Task: estimate the HSE result for the H-Zr pair (H_i–Zr_Si) in alpha-quartz SiO2 [P3221, No. 154] (charge 0, spin 1/2, about C1 symmetry, nucleus: O with 2 Si at 1.61 Å, 3.72 Å from the atom with the most spin) (remark: this charge is never the stable one).
Answer: ¹⁷O principal hyperfine coupling constant (smallest in magnitude) -20.2 MHz, ¹⁷O A-tensor eigenvalue of intermediate magnitude -20.4 MHz, oxygen-17 hyperfine interaction tensor eigenvalue farthest from zero -31.6 MHz and core-polarisation term of the isotropic ¹⁷O HFCC 2.50 MHz

Q: What does HSE give for N in an interstitial position in monoclinic HfO2 (charge +2, spin 1/2, about C1 symmetry, nucleus: O with 4 Hf at 2.08 to 2.26 Å, 2.42 Å from the atom with the most spin)?
A: The ¹⁷O principal hyperfine coupling constant (smallest in magnitude) is -9.08 MHz, the ¹⁷O A-tensor eigenvalue of intermediate magnitude is -9.09 MHz, the oxygen-17 hyperfine interaction tensor eigenvalue farthest from zero is -19.7 MHz and the core-polarisation term of the isotropic ¹⁷O HFCC is 2.47 MHz.

Task: estimate the HSE result for a vacancy on the Ga sublattice in β-Ga2O3 (charge -2, spin 1/2, on the Ga site with 4 O at a mean 1.84 Å, about Cs symmetry, nucleus: O with 2 Ga at 1.98 Å, with the most spin) (remark: the state is in doubt).
Answer: ¹⁷O principal hyperfine coupling constant (smallest in magnitude) 87.8 MHz, ¹⁷O A-tensor eigenvalue of intermediate magnitude 90.2 MHz, oxygen-17 hyperfine interaction tensor eigenvalue farthest from zero -317 MHz and core-polarisation term of the isotropic ¹⁷O HFCC 116 MHz

Task: estimate the HSE result for the Zn-N pair (Zn_Ga–N_O) in ZnGaInO4 [P2/m, No. 10] (Ga and Zn ordered in rows, charge +1, spin 1/2, on the O site with 2 Ga and 2 Zn at a mean 1.99 Å, about Cs symmetry, nucleus: O with 1 N at 1.35 Å and 1 In at 2.14 Å, 1.35 Å from the atom with the most spin) (remark: this charge is never the stable one).
Answer: ¹⁷O principal hyperfine coupling constant (smallest in magnitude) 23.1 MHz, ¹⁷O A-tensor eigenvalue of intermediate magnitude 26.2 MHz, oxygen-17 hyperfine interaction tensor eigenvalue farthest from zero -152 MHz and core-polarisation term of the isotropic ¹⁷O HFCC 48.9 MHz

Q: What does HSE give for a vacancy on the Si sublattice in HfSiO4 [I41/amd, No. 141] (charge 0, spin 1, about C1 symmetry, nucleus: O with 1 Si at 1.64 Å and 2 Hf at 2.14 to 2.24 Å, 2.67 Å from the atom with the most spin) (remark: a lower, rearranged state exists; the state is in doubt)?
A: The ¹⁷O principal hyperfine coupling constant (smallest in magnitude) is -0.67 MHz, the ¹⁷O A-tensor eigenvalue of intermediate magnitude is -0.70 MHz, the oxygen-17 hyperfine interaction tensor eigenvalue farthest from zero is -5.99 MHz and the core-polarisation term of the isotropic ¹⁷O HFCC is 1.19 MHz.

Q: What does HSE give for Zr at the Al position in alpha-Al2O3 (charge 0, spin 1/2, about C1 symmetry, nucleus: O with 3 Al at 1.80 to 1.95 Å and 1 Zr at 2.07 Å, 2.07 Å from the atom with the most spin)?
A: The ¹⁷O principal hyperfine coupling constant (smallest in magnitude) is 5.25 MHz, the ¹⁷O A-tensor eigenvalue of intermediate magnitude is 5.49 MHz, the oxygen-17 hyperfine interaction tensor eigenvalue farthest from zero is -13.6 MHz and the core-polarisation term of the isotropic ¹⁷O HFCC is 3.29 MHz.

Q: What does HSE give for the vacancy-O pair (V_Si–O_N) in Si2N2O [Cmc21, No. 36] (charge -2, spin 1/2, about C1 symmetry, nucleus: O with 2 Si at 1.63 to 1.67 Å, 2.63 Å from the atom with the most spin)?
A: The ¹⁷O principal hyperfine coupling constant (smallest in magnitude) is -0.03 MHz, the ¹⁷O A-tensor eigenvalue of intermediate magnitude is -0.17 MHz, the oxygen-17 hyperfine interaction tensor eigenvalue farthest from zero is -6.34 MHz and the core-polarisation term of the isotropic ¹⁷O HFCC is 1.37 MHz.

Task: estimate the HSE result for Sn at the Zr position in baddeleyite (ZrO2) (charge +1, spin 1/2, about C1 symmetry, nucleus: O with 2 Zr at 2.07 to 2.10 Å and 1 Sn at 2.11 Å, 2.71 Å from the atom with the most spin).
Answer: ¹⁷O principal hyperfine coupling constant (smallest in magnitude) 2.23 MHz, ¹⁷O A-tensor eigenvalue of intermediate magnitude 2.42 MHz, oxygen-17 hyperfine interaction tensor eigenvalue farthest from zero -18.3 MHz and core-polarisation term of the isotropic ¹⁷O HFCC 5.51 MHz

Q: What does HSE give for Cu at the Ti position in antiferrodistortive TiSrO3 (charge -1, spin 1, about C1 symmetry, nucleus: O with 2 Ti at 1.95 to 2.00 Å and 2 Sr at 2.68 to 2.69 Å, 5.84 Å from the atom with the most spin, mean of 2 alike) (remark: some of the distortion may be the host's own)?
A: The ¹⁷O principal hyperfine coupling constant (smallest in magnitude) is -1.42 MHz, the ¹⁷O A-tensor eigenvalue of intermediate magnitude is -1.43 MHz, the oxygen-17 hyperfine interaction tensor eigenvalue farthest from zero is -4.05 MHz and the core-polarisation term of the isotropic ¹⁷O HFCC is 0.68 MHz.